Al5AsSb4 [I-4m2, tetragonal] / r2SCAN meta-GGA / E_form -0.3 eV per atom
ZrIrZnIn [F-43m] / r2SCAN meta-GGA / calculated VBM–CBM gap 0.0 eV